Crystal & Space group & System & Theory & Result \\
\hline
Ta$_2$O$_5$ & P$\bar{1}$ & on the lattice of V2O5 & rVV10 & mean distance to the nearest neighbour 1.818 Å; mean distance from the Ta site to its first shell of neighbours 1.882 Å \\
BeZnO$_2$ & I$\bar{4}$2d & - & PBEsol & volume 9 Å³/atom \\